Crystal	Symmetry	Theory	E_form [eV per atom]
UAg3I2Br6	C2/m	r2SCAN+U	-0.85
Ca3Y2Si3O12	Ia-3d	r²SCAN	-3.44
Zn3AgY2	Fmmm	r²SCAN	-0.39
RbIO2Cl2	Cmcm	r2SCAN+rVV10	-0.92
Ba2CaWN4	Pmmn	r²SCAN	-1.15
Al9Pt3Sc2	C2/c	r²SCAN	-0.87
SnCuBr3	C2/m	r2SCAN+rVV10	-0.59
Al2AuAgSr	Imm2	r²SCAN	-0.43
MgCoPdO4	Imma	r2SCAN+U	-1.50
MgRb2H2F2	I4/mmm	r²SCAN	-1.83
V3CoRu2	Cmmm	r²SCAN	-0.27
CrAl2S4	Imma	r²SCAN	-1.12